First-principles data

formula	symmetry	case	method	remark	result
cubic AlCuPtTi	F-43m, #216	neutral hydrogen interstitial defect (H_i), periodic cell with 32 atoms	GGA-PBEsol	-	DOS near EF (about ±0.4 eV) 0.364 states/eV per atom
monoclinic KAs2	C2/m, #12	-	GGA-PBEsol	-	frequency of the lowest Γ-point optical mode (negative values denote imaginary frequencies) 38.37 1/cm
Ga2B2As3Sb	P1	-	HSE	-	median optical excitation energy 4.819 eV
tetragonal In2AgAu6 (100)	P42/mnm, #136	4.4 Å thick	HSE	doubtful: it includes the strain energy of another functional's geometry	surface energy σ 0.88 J/m^2
rhombohedral CuSr2Ba	R3m, #160	potassium substitutional on strontium (K_Sr) (site 2 of 2), on 1 of 14 sublattice sites	r²SCAN	-	DOS near EF (about ±0.4 eV) 0.997 states/eV per atom
hexagonal TiZr2N (11-20)	P63/mmc, #194	7.9 Å thick	HISS	-	calculated band gap Eg 0.00 eV
monoclinic BiMnSe2I	C2/m, #12	-	r2SCAN+rVV10	not the ground state	calculated widest DOS gap near the Fermi level EF 1.214 eV; calculated E_LUMO − E_HOMO 1.214 eV
orthorhombic cobalt phosphoselenide (001)	Pbca, #61	16.6 Å thick	HLE16	-	ionization potential (IP) 6.20 eV
Sc8C3Se3O	R-3m	neutral Sc interstitial, 30-atom cell, from the pure elements	HSE	doubtful: it includes the strain energy of another functional's geometry	energy of formation 3.16 eV
orthorhombic ordered InP0.8Sb0.2	Imm2, #44	-	MACE-MPA-0 (machine-learned potential)	-	Debye characteristic temperature from elastic data 246.0 K
Ti2TaNbO8	Immm	-	SevenNet-0 (machine-learned potential)	-	formation enthalpy -2.83 eV per atom
rhombohedral RhMg2Sr	R3m, #160	neutral antisite magnesium on the rhodium sublattice (Mg_Rh), periodic cell with 32 atoms	HSE	-	DOS near EF (about ±0.4 eV) 0.456 states/eV per atom
orthorhombic In2Mg5Sr (010)	Immm, #71	13.0 Å thick	r²SCAN	-	work function φ 3.51 eV
trigonal InAg4Au (11-20)	P3m1, #156	5.9 Å thick	r²SCAN	-	average nearest-neighbor distance 2.778 Å; distance between the top and bottom atomic planes of the slab 5.332 Å; shortest nearest-neighbor distance 2.625 Å
cubic GaAgSc2	Fm-3m, #225	neutral scandium vacancy (V_Sc), periodic cell with 32 atoms	HSE	-	DOS near EF (about ±0.4 eV) 0.452 states/eV per atom
Ga3AlP3Sb	P3m1	Zn substituting for Al (next to 3 P and 1 Sb), 1 in 6	r²SCAN	-	substitution energy 0.28 eV